Relaxed structures from a DFT study of these cases, among others:
- the reaction 1/2 H2(g) → H(surface) on initially bare W(110), after adsorbing 1.2 H per nm²
- the reaction H(g) → H(surface) on initially bare W(110), after adsorbing 1.2 H per nm²
- the removal of one surface atom as W(g) on initially bare W(110), after adsorbing 1.2 H per nm²
- the removal of one surface atom as W(g) on bare W(110)
- the reaction 1/2 H2(g) → H(surface) on initially bare W(110), after adsorbing 3.5 H per nm²
- the reaction H(g) → H(surface) on initially bare W(110), after adsorbing 3.5 H per nm²
- the removal of one surface atom as W(g) on initially bare W(110), after adsorbing 3.5 H per nm²
- the reaction 1/2 H2(g) → H(surface) on initially bare W(110), after adsorbing 4.7 H per nm²

They can include metastable forms and reference structures, such as a clean host or a free molecule. Learned potentials proposed many of the starting structures, and made any amorphous part.

The surface at one coverage (HW60), relaxed in r2SCAN+rVV10 with the first 24 atoms held:
61
Lattice="10.4849 0 0 -3.8127 8.0879 0 0 0 28" pbc="T T F"
W 1.43 0.674 2
W 6.672 0.674 2
W -0.953 2.022 2
W 4.289 2.022 2
W 1.906 3.37 2
W 7.149 3.37 2
W -0.477 4.718 2
W 4.766 4.718 2
W -2.86 6.066 2
W 2.383 6.066 2
W 0 7.414 2
W 5.242 7.414 2
W 0 0 4.235
W 5.242 0 4.235
W 2.86 1.348 4.235
W 8.102 1.348 4.235
W 0.477 2.696 4.235
W 5.719 2.696 4.235
W -1.906 4.044 4.235
W 3.336 4.044 4.235
W 0.953 5.392 4.235
W 6.196 5.392 4.235
W -1.43 6.74 4.235
W 3.813 6.74 4.235
W 1.43 0.674 6.473
W 6.672 0.674 6.472
W -0.953 2.022 6.475
W 4.289 2.022 6.473
W 1.906 3.37 6.476
W 7.149 3.37 6.473
W -0.476 4.717 6.475
W 4.766 4.718 6.472
W -2.859 6.066 6.473
W 2.383 6.066 6.473
W -0.001 7.414 6.473
W 5.242 7.415 6.473
W 5.243 0.001 8.713
W 2.861 1.348 8.715
W 8.103 1.344 8.713
W 0.477 2.694 8.719
W 5.72 2.695 8.712
W -1.906 4.045 8.716
W 3.338 4.041 8.713
W 0.952 5.392 8.716
W 6.195 5.392 8.712
W -1.43 6.741 8.712
W 3.813 6.739 8.712
W 6.671 8.086 8.715
W 1.444 0.645 10.875
W 6.684 0.678 10.872
W 4.288 2.021 10.877
W 9.532 2.006 10.894
W 1.919 3.359 10.894
W 7.144 3.376 10.87
W -0.483 4.731 10.886
W 4.756 4.712 10.872
W 2.382 6.073 10.87
W 7.627 6.057 10.877
W 0.006 7.407 10.877
W 5.244 7.414 10.878
H 0.192 3.299 11.971

The surface at one coverage (H3W60), relaxed in r2SCAN+rVV10 with the first 24 atoms held:
63
Lattice="10.4849 0 0 -3.8127 8.0879 0 0 0 28" pbc="T T F"
W 1.43 0.674 2
W 6.672 0.674 2
W -0.953 2.022 2
W 4.289 2.022 2
W 1.906 3.37 2
W 7.149 3.37 2
W -0.477 4.718 2
W 4.766 4.718 2
W -2.86 6.066 2
W 2.383 6.066 2
W 0 7.414 2
W 5.242 7.414 2
W 0 0 4.235
W 5.242 0 4.235
W 2.86 1.348 4.235
W 8.102 1.348 4.235
W 0.477 2.696 4.235
W 5.719 2.696 4.235
W -1.906 4.044 4.235
W 3.336 4.044 4.235
W 0.953 5.392 4.235
W 6.196 5.392 4.235
W -1.43 6.74 4.235
W 3.813 6.74 4.235
W 1.43 0.674 6.474
W 6.673 0.674 6.474
W -0.953 2.022 6.474
W 4.29 2.021 6.474
W 1.907 3.37 6.474
W 7.149 3.37 6.474
W -0.476 4.717 6.474
W 4.766 4.718 6.474
W -2.859 6.066 6.474
W 2.383 6.066 6.474
W 0 7.414 6.474
W 5.243 7.413 6.474
W 2.859 1.345 8.715
W 8.103 1.347 8.715
W 0.48 2.689 8.711
W 5.721 2.695 8.716
W 3.337 4.043 8.715
W 8.578 4.041 8.715
W 0.955 5.391 8.716
W 6.199 5.385 8.711
W -1.429 6.739 8.715
W 3.812 6.737 8.715
W -3.811 8.087 8.716
W 1.433 8.081 8.711
W 6.668 0.645 10.897
W 1.424 0.686 10.887
W -0.928 2.007 10.897
W 4.297 2.006 10.865
W 1.902 3.341 10.897
W 7.143 3.381 10.887
W -0.469 4.702 10.865
W 4.791 4.703 10.897
W 7.621 6.037 10.897
W 2.377 6.077 10.887
W 0.025 7.399 10.897
W 5.25 7.399 10.865
H 7.827 1.932 11.947
H 3.061 4.628 11.947
H -1.705 7.324 11.947

The surface at one coverage (H4W60), relaxed in r2SCAN+rVV10 with the first 24 atoms held:
64
Lattice="10.4849 0 0 -3.8127 8.0879 0 0 0 28" pbc="T T F"
W 1.43 0.674 2
W 6.672 0.674 2
W -0.953 2.022 2
W 4.289 2.022 2
W 1.906 3.37 2
W 7.149 3.37 2
W -0.477 4.718 2
W 4.766 4.718 2
W -2.86 6.066 2
W 2.383 6.066 2
W 0 7.414 2
W 5.242 7.414 2
W 0 0 4.235
W 5.242 0 4.235
W 2.86 1.348 4.235
W 8.102 1.348 4.235
W 0.477 2.696 4.235
W 5.719 2.696 4.235
W -1.906 4.044 4.235
W 3.336 4.044 4.235
W 0.953 5.392 4.235
W 6.196 5.392 4.235
W -1.43 6.74 4.235
W 3.813 6.74 4.235
W 1.43 0.673 6.477
W 6.672 0.673 6.474
W -0.952 2.022 6.475
W 4.29 2.023 6.471
W 1.907 3.37 6.474
W 7.15 3.37 6.475
W -0.477 4.718 6.472
W 4.767 4.72 6.473
W -2.859 6.066 6.475
W 2.383 6.064 6.474
W -0.001 7.415 6.473
W 5.243 7.415 6.475
W 2.864 1.343 8.714
W 8.107 1.341 8.712
W 0.476 2.696 8.714
W 5.717 2.693 8.713
W -1.905 4.043 8.713
W 3.34 4.036 8.708
W 0.952 5.39 8.713
W 6.194 5.39 8.716
W -1.425 6.732 8.711
W 3.816 6.735 8.714
W 1.431 8.085 8.711
W 6.672 8.086 8.718
W 1.452 0.646 10.881
W 6.691 0.662 10.893
W 4.279 2.027 10.882
W 9.521 1.999 10.911
W 7.156 3.344 10.864
W 1.935 3.365 10.887
W -0.476 4.717 10.885
W 4.768 4.692 10.898
W -2.823 6.024 10.893
W 2.402 6.054 10.861
W -0.007 7.385 10.899
W 5.236 7.41 10.913
H 4.956 0.576 11.946
H 0.203 3.282 11.949
H 10.183 0.587 11.999
H 5.921 5.963 11.961

The surface at one coverage (H6W60), relaxed in r2SCAN+rVV10 with the first 24 atoms held:
66
Lattice="10.4849 0 0 -3.8127 8.0879 0 0 0 28" pbc="T T F"
W 1.43 0.674 2
W 6.672 0.674 2
W -0.953 2.022 2
W 4.289 2.022 2
W 1.906 3.37 2
W 7.149 3.37 2
W -0.477 4.718 2
W 4.766 4.718 2
W -2.86 6.066 2
W 2.383 6.066 2
W 0 7.414 2
W 5.242 7.414 2
W 0 0 4.235
W 5.242 0 4.235
W 2.86 1.348 4.235
W 8.102 1.348 4.235
W 0.477 2.696 4.235
W 5.719 2.696 4.235
W -1.906 4.044 4.235
W 3.336 4.044 4.235
W 0.953 5.392 4.235
W 6.196 5.392 4.235
W -1.43 6.74 4.235
W 3.813 6.74 4.235
W 1.43 0.675 6.475
W 6.673 0.675 6.476
W 4.29 2.023 6.476
W 9.532 2.019 6.473
W 1.905 3.37 6.475
W 7.149 3.371 6.475
W -0.476 4.717 6.473
W 4.765 4.718 6.476
W -2.861 6.068 6.476
W 2.382 6.067 6.477
W 0.001 7.414 6.472
W 5.242 7.414 6.474
W -0.004 0.009 8.716
W 5.235 0.008 8.712
W 8.103 1.349 8.713
W 2.861 1.352 8.716
W 0.472 2.703 8.71
W 5.716 2.702 8.714
W -1.903 4.045 8.71
W 3.337 4.048 8.717
W 0.948 5.399 8.711
W 6.193 5.401 8.715
W -1.432 6.745 8.712
W 3.812 6.739 8.719
W 1.391 0.693 10.881
W 6.638 0.722 10.89
W 4.292 2.03 10.914
W -0.962 2.061 10.902
W 1.873 3.409 10.88
W 7.135 3.383 10.874
W -0.467 4.721 10.877
W 4.754 4.745 10.944
W 2.369 6.103 10.884
W 7.606 6.086 10.901
W 0.009 7.441 10.909
W 5.246 7.451 10.913
H 3.134 0.769 11.981
H 8.383 0.792 11.975
H 3.613 3.461 11.981
H 6.462 4.771 12.006
H -1.136 6.159 11.954
H 4.091 6.174 12

The surface at one coverage (H9W60), relaxed in r2SCAN+rVV10 with the first 24 atoms held:
69
Lattice="10.4849 0 0 -3.8127 8.0879 0 0 0 28" pbc="T T F"
W 1.43 0.674 2
W 6.672 0.674 2
W -0.953 2.022 2
W 4.289 2.022 2
W 1.906 3.37 2
W 7.149 3.37 2
W -0.477 4.718 2
W 4.766 4.718 2
W -2.86 6.066 2
W 2.383 6.066 2
W 0 7.414 2
W 5.242 7.414 2
W 0 0 4.235
W 5.242 0 4.235
W 2.86 1.348 4.235
W 8.102 1.348 4.235
W 0.477 2.696 4.235
W 5.719 2.696 4.235
W -1.906 4.044 4.235
W 3.336 4.044 4.235
W 0.953 5.392 4.235
W 6.196 5.392 4.235
W -1.43 6.74 4.235
W 3.813 6.74 4.235
W 1.431 0.673 6.476
W 6.672 0.674 6.472
W -0.952 2.02 6.478
W 4.29 2.02 6.476
W 1.906 3.37 6.472
W 7.15 3.369 6.476
W -0.476 4.716 6.476
W 4.767 4.716 6.478
W -2.86 6.066 6.472
W 2.384 6.065 6.476
W 0.001 7.412 6.478
W 5.243 7.412 6.476
W 8.106 1.337 8.711
W 2.858 1.351 8.715
W 0.481 2.686 8.712
W 5.727 2.679 8.713
W -1.908 4.047 8.715
W 3.34 4.033 8.711
W 0.961 5.375 8.713
W 6.2 5.382 8.712
W -1.425 6.729 8.711
W 3.811 6.743 8.715
W -3.805 8.071 8.713
W 1.434 8.078 8.712
W 1.431 0.635 10.897
W 6.689 0.64 10.946
W -0.921 1.955 10.878
W 4.32 1.998 10.897
W 1.923 3.336 10.946
W 7.15 3.331 10.897
W -0.445 4.694 10.897
W 4.798 4.651 10.878
W -2.843 6.032 10.946
W 2.384 6.027 10.897
W 0.032 7.347 10.878
W 5.274 7.39 10.897
H 4.993 0.59 11.993
H 2.592 1.915 11.999
H 7.806 1.916 11.994
H 0.227 3.285 11.993
H -2.174 4.611 11.999
H 3.04 4.612 11.994
H 5.946 5.981 11.993
H -1.726 7.308 11.994
H 3.545 7.307 11.999

The surface at one coverage (H12W60), relaxed in r2SCAN+rVV10 with the first 24 atoms held:
72
Lattice="10.4849 0 0 -3.8127 8.0879 0 0 0 28" pbc="T T F"
W 1.43 0.674 2
W 6.672 0.674 2
W -0.953 2.022 2
W 4.289 2.022 2
W 1.906 3.37 2
W 7.149 3.37 2
W -0.477 4.718 2
W 4.766 4.718 2
W -2.86 6.066 2
W 2.383 6.066 2
W 0 7.414 2
W 5.242 7.414 2
W 0 0 4.235
W 5.242 0 4.235
W 2.86 1.348 4.235
W 8.102 1.348 4.235
W 0.477 2.696 4.235
W 5.719 2.696 4.235
W -1.906 4.044 4.235
W 3.336 4.044 4.235
W 0.953 5.392 4.235
W 6.196 5.392 4.235
W -1.43 6.74 4.235
W 3.813 6.74 4.235
W 1.429 0.676 6.476
W 6.671 0.676 6.476
W -0.954 2.024 6.476
W 4.288 2.024 6.476
W 1.905 3.372 6.476
W 7.148 3.372 6.476
W -0.477 4.72 6.476
W 4.765 4.72 6.476
W -2.86 6.068 6.476
W 2.382 6.068 6.476
W -0.001 7.416 6.476
W 5.242 7.416 6.476
W -0.005 0.011 8.712
W 5.238 0.011 8.712
W 2.855 1.359 8.712
W 8.097 1.359 8.712
W 0.472 2.707 8.712
W 5.714 2.707 8.712
W -1.911 4.055 8.712
W 3.331 4.055 8.712
W 0.948 5.403 8.712
W 6.191 5.403 8.712
W -1.435 6.751 8.712
W 3.808 6.751 8.712
W 1.405 0.73 10.911
W 6.647 0.73 10.911
W -0.978 2.078 10.911
W 4.264 2.078 10.911
W 1.881 3.426 10.911
W 7.124 3.426 10.911
W -0.502 4.774 10.911
W 4.74 4.774 10.911
W -2.885 6.122 10.911
W 2.358 6.122 10.911
W -0.025 7.47 10.911
W 5.217 7.47 10.911
H 3.124 0.781 12.002
H 8.367 0.781 12.001
H 0.742 2.129 12.002
H 5.984 2.129 12.001
H 3.601 3.477 12.001
H 8.844 3.477 12.002
H 1.219 4.825 12.001
H 6.461 4.825 12.002
H -1.164 6.173 12.001
H 4.077 6.173 12.002
H 1.694 7.521 12.002
H 6.937 7.521 12.001

The surface at one coverage (H18W60), relaxed in r2SCAN+rVV10 with the first 24 atoms held:
78
Lattice="10.4849 0 0 -3.8127 8.0879 0 0 0 28" pbc="T T F"
W 1.43 0.674 2
W 6.672 0.674 2
W -0.953 2.022 2
W 4.289 2.022 2
W 1.906 3.37 2
W 7.149 3.37 2
W -0.477 4.718 2
W 4.766 4.718 2
W -2.86 6.066 2
W 2.383 6.066 2
W 0 7.414 2
W 5.242 7.414 2
W 0 0 4.235
W 5.242 0 4.235
W 2.86 1.348 4.235
W 8.102 1.348 4.235
W 0.477 2.696 4.235
W 5.719 2.696 4.235
W -1.906 4.044 4.235
W 3.336 4.044 4.235
W 0.953 5.392 4.235
W 6.196 5.392 4.235
W -1.43 6.74 4.235
W 3.813 6.74 4.235
W 1.43 0.674 6.464
W 6.672 0.674 6.483
W -0.953 2.022 6.482
W 4.289 2.022 6.483
W 1.906 3.37 6.483
W 7.149 3.37 6.464
W -0.477 4.718 6.483
W 4.766 4.718 6.482
W -2.86 6.066 6.483
W 2.383 6.066 6.464
W 0 7.414 6.482
W 5.242 7.414 6.483
W 0.005 0.003 8.72
W 2.855 1.345 8.72
W 8.088 1.377 8.709
W 0.49 2.667 8.709
W 5.724 2.699 8.72
W 8.574 4.042 8.72
W 3.322 4.073 8.709
W 0.958 5.395 8.72
W 6.209 5.363 8.709
W 3.808 6.737 8.72
W -1.443 6.769 8.709
W 1.443 8.059 8.709
W 4.289 2.022 10.774
W -0.477 4.718 10.774
W 5.243 7.414 10.774
W 6.672 0.674 10.961
W -0.953 2.022 10.959
W 1.907 3.37 10.961
W 4.766 4.718 10.959
W -2.859 6.066 10.961
W 0 7.414 10.959
W 1.43 0.674 11.077
W 7.149 3.37 11.077
W 2.383 6.066 11.077
H 4.935 0.654 11.912
H 8.409 0.695 11.912
H 0.169 3.35 11.911
H 3.643 3.391 11.912
H 5.888 6.046 11.911
H -1.123 6.087 11.912
H 2.841 0.182 12.286
H 0.018 1.167 12.286
H 6.63 1.968 12.286
H 1.948 2.076 12.287
H 8.561 2.878 12.286
H 5.737 3.862 12.286
H 1.863 4.664 12.286
H 7.667 4.772 12.287
H 3.795 5.574 12.286
H 0.971 6.558 12.286
H -2.903 7.36 12.286
H 2.901 7.468 12.287

The surface at one coverage (H24W60), relaxed in r2SCAN+rVV10 with the first 24 atoms held:
84
Lattice="10.4849 0 0 -3.8127 8.0879 0 0 0 28" pbc="T T F"
W 1.43 0.674 2
W 6.672 0.674 2
W -0.953 2.022 2
W 4.289 2.022 2
W 1.906 3.37 2
W 7.149 3.37 2
W -0.477 4.718 2
W 4.766 4.718 2
W -2.86 6.066 2
W 2.383 6.066 2
W 0 7.414 2
W 5.242 7.414 2
W 0 0 4.235
W 5.242 0 4.235
W 2.86 1.348 4.235
W 8.102 1.348 4.235
W 0.477 2.696 4.235
W 5.719 2.696 4.235
W -1.906 4.044 4.235
W 3.336 4.044 4.235
W 0.953 5.392 4.235
W 6.196 5.392 4.235
W -1.43 6.74 4.235
W 3.813 6.74 4.235
W 1.433 0.68 6.473
W 6.67 0.673 6.477
W -0.954 2.022 6.479
W 4.291 2.022 6.486
W 1.914 3.371 6.473
W 7.141 3.369 6.473
W -0.476 4.718 6.479
W 4.764 4.718 6.487
W 2.385 6.067 6.477
W 7.623 6.06 6.473
W 0.001 7.418 6.481
W 5.241 7.41 6.481
W 5.232 0.001 8.711
W 2.854 1.377 8.723
W 8.098 1.379 8.689
W 0.485 2.666 8.696
W 5.717 2.704 8.729
W 3.338 4.036 8.729
W -1.915 4.074 8.696
W 0.957 5.361 8.689
W 6.201 5.363 8.723
W 3.823 6.739 8.711
W -1.445 6.777 8.693
W 6.688 8.051 8.693
W -0.926 2.017 10.795
W -0.504 4.723 10.795
W -0.007 7.379 10.836
W 5.249 7.449 10.836
W 6.715 0.639 10.964
W 1.431 0.683 11.031
W 2.34 6.101 10.964
W 7.625 6.057 11.031
W 4.335 1.966 11.051
W 7.187 3.333 11.053
W 1.868 3.407 11.053
W 4.721 4.774 11.051
H 10.149 0.639 11.933
H 5.521 3.307 11.927
H 0.216 3.378 11.93
H 3.534 3.433 11.927
H 8.839 3.362 11.931
H -1.094 6.101 11.933
H 3.192 0.689 11.964
H 5.863 6.051 11.964
H 8.076 0.212 12.178
H 5.394 1.022 12.221
H 7.171 1.923 12.235
H 1.884 4.817 12.235
H 3.661 5.718 12.221
H 0.979 6.527 12.178
H 1.662 2.025 12.334
H 7.393 4.715 12.335
H -2.621 7.414 12.271
H 2.621 7.414 12.252
H 1.428 0.765 12.767
H 4.272 2.006 12.774
H 1.904 3.288 12.779
H 7.151 3.453 12.779
H 4.783 4.734 12.774
H 7.627 5.974 12.767

A gas (HW, net moment 5 μB), relaxed in r2SCAN+rVV10:
2
HW
W -0.033 0.007 -0.849
H 0.033 -0.007 0.849
